Computed values

cubic MnFePtAl (#216); MACE-MPA-0 (machine-learned potential); lowest ω_opt(Γ) (< 0 if imaginary) 164.4 cm-1
monoclinic Ti2V2CN3 (#6); PET-MAD-S 1.6 (machine-learned potential); K0 266 GPa
ScRh2Si2 (Fmmm); r2SCAN; length of lattice vector a 5.609 angstrom; cell length b 5.612 angstrom; unit-cell edge length c 9.775 angstrom; ρ_calc 6.626 g/cm^3; mean NN distance 2.486 angstrom; mean separation ⟨d⟩ between rhodium and its 4 closest neighbors 2.358 angstrom
monoclinic ZrTiTe4 (#12), at a pressure of 2 GPa; r2SCAN+D3(BJ) (remark: without LO-TO splitting); maximum zone-center phonon frequency (no LO-TO splitting) 261 cm-1
AgGaI4 (I-4); SOGGA; computed energy band gap 2.26 eV
trigonal CsTiO6I (#149); QSGW; computed direct gap Eg,dir 5.654 eV
orthorhombic KLiI2 (#63); r2SCAN; cell volume per atom 37.8 Å³/atom
orthorhombic Cs2Rb2Br3I (#65); PBEsol; K0 12 GPa
monoclinic CaPb2MoO6 (#12); MS-PBEl; ΔHf -1.78 eV per atom
cubic Ta2WRu (#225); PBEsol+DMFT; computed energy band gap 0.00 eV
orthorhombic B3N2P (#44), (100) biaxial strain, ε = -1%; PBEsol (remark: without LO-TO splitting); maximum zone-center phonon frequency (no LO-TO splitting) 1020 cm-1
trigonal AlGaN2 (#156), 2/2 SL; AM05; computed energy band gap 2.83 eV
triclinic In2AlGa3P6 (#1); PET-OMAD-S (machine-learned potential); ΔHf -0.35 eV per atom
orthorhombic CoNi3Cu2Sn2 (#69); rVV10; DOS near EF (about ±0.4 eV) 0.517 states/eV per atom
tetragonal AgIn3Ga2S4Se4 (#81); BLYP; cell volume per atom 29.1 Å³/atom
TiPtSi (P63mc); r2SCAN; ρ × λ parallel to the c axis 50.24 10⁻¹⁶ Ω m²